First-principles data

[HSE] HfTi3VN5 (hafnium titanium vanadium nitride) (Cm), neutral interstitial hydrogen atom, 30-atom cell (remark: doubtful: a missing or small moment may come from starting with too little spin, or none): electronic density of states near the Fermi level (within about 0.4 eV) = 0.254 states/eV per atom
[GGA-PBEsol] intermetallic SrCa3Pt2Pd (R3m): electronic density of states near the Fermi level (within about 0.4 eV) = 0.311 states/eV per atom, G_VRH = 24.06 GPa, Hill Young's modulus E_H = 62.70 GPa, highest Γ-point phonon frequency of the simulation cell = 214.6 cm⁻¹, E_mix (ref. Ca4Pt2Pd and Sr4Pt2Pd, both R-3m) = 1.339 meV/atom, isotropic Poisson ratio (VRH) = 0.303
[HSE] intermetallic TaPd9Ga2 (P4/mmm): electronic density of states near the Fermi level (within about 0.4 eV) = 0.260 states/eV per atom
[r²SCAN] Ba2MgAu4Ge3 (barium magnesium gold germanide) (P-4m2), neutral magnesium self-interstitial, 30-atom cell: electronic density of states near the Fermi level (within about 0.4 eV) = 0.367 states/eV per atom
[SCAN+rVV10] Ta3Nb2TiC6 (P1): electronic density of states near the Fermi level (within about 0.4 eV) = 0.317 states/eV per atom
[v2-sregTM] BaCuO2 (barium copper oxide) (P3_121), neutral oxygen self-interstitial, 36-atom cell: electronic density of states near the Fermi level (within about 0.4 eV) = 0.442 states/eV per atom
[r²SCAN] Al2 C3 N3 Zr8 (P-3m1), neutral missing aluminum atom, 48-atom cell: electronic density of states near the Fermi level (within about 0.4 eV) = 0.332 states/eV per atom
[mTASK] BaTa5O8 (barium tantalum oxide) (P4/m), neutral missing tantalum atom (4-fold site), 28-atom cell: electronic density of states near the Fermi level (within about 0.4 eV) = 0.191 states/eV per atom
[GGA-PBEsol] IrNiSi (iridium nickel silicide) (F-43m), gallium atom occupying a silicon lattice site, 1 in 8: electronic density of states near the Fermi level (within about 0.4 eV) = 0.471 states/eV per atom
[WC] intermetallic TiV2Sn (P4_2/mmc), niobium atom occupying a titanium lattice site, 25% Nb (remark: doubtful: the cells may differ in a second way, such as a distortion that only some of them made, so their differences needn't come from the stated change): electronic density of states near the Fermi level (within about 0.4 eV) = 1.394 states/eV per atom
[HSE] intermetallic NbCoCu (Amm2), manganese atom occupying a cobalt lattice site (6-fold site), 1 in 12: electronic density of states near the Fermi level (within about 0.4 eV) = 0.562 states/eV per atom, spin polarisation in the vicinity of the Fermi level = -10.85 %, total spin moment per cell = 32.92 μB, max. atomic spin moment m_s = 3.817 μB
[HSE] BaCu4As2 (barium copper arsenide) (R-3m), tin atom occupying an arsenic lattice site, 1 in 8: electronic density of states near the Fermi level (within about 0.4 eV) = 0.164 states/eV per atom
[BEEF-vdW] Y2Ga2Se (yttrium gallium selenide) (C2/m): electronic density of states near the Fermi level (within about 0.4 eV) = 0.244 states/eV per atom
[r²SCAN] intermetallic Nb5Cr (Cmmm), zirconium atom occupying a niobium lattice site (site 2 of 3), 2.22% Zr (remark: doubtful): electronic density of states near the Fermi level (within about 0.4 eV) = 1.192 states/eV per atom
[rVV10] NbVS5 (P21/m): electronic density of states near the Fermi level (within about 0.4 eV) = 0.440 states/eV per atom
[AM05] Sr3La3ScSe8 (strontium lanthanum scandium selenide) (R-3m): electronic density of states near the Fermi level (within about 0.4 eV) = 0.378 states/eV per atom